According to PBEsol ΔSCF on r2SCAN+rVV10 geometries, a surface Ta atom (bonded to 10 Ta, and to C and O of the adsorbate; 0.1 Å above the adsorbate-free surface's top heavy atom) beside intact adsorbed acetic acid on bare Ta(110) surface (adsorbate coverage of 0.81 per nm²) (remark: at best metastable, as a reacted form is lower) has a core-level Ta 4f7/2 binding energy (from the Fermi level, calibrated to one measured line) of 22.13 eV and a core-level Ta 4f7/2 binding-energy shift (relative to the substrate's own line) of 0.57 eV.